## Pb2SSe, sheet
DFT-PBEsol results
theoretical smallest direct gap: 1.236 eV

## Al4TeSe2S [P3m1, no. 156], under biaxial strain of +0.75% in the (0001) plane
DFT (LDA) results
strain energy: 1.015 meV per atom
half-trace of the in-plane stress tensor (compression negative): 0.850 GPa